Simulation summary

Q: What does rev-vdW-DF2 give for MoOCl4 adsorbed on Si-terminated tetragonal MoSi2(112) precovered with 5.6 I per nm² (1.24 nm² cell) (remark: the surface itself rearranges; the layer rearranges into a higher form than its reference, and a lower one may exist; the search may have missed a lower arrangement of the layer)?
A: The nearest-neighbour Cl_ads–Si_surf distance is 2.21 angstrom, the nearest-neighbour O_ads–Si_surf distance is 1.67 angstrom, the longest molybdenum-chlorine bond length in the adsorbate is 2.71 angstrom and the adsorbate Mo–O bond length is 1.87 angstrom.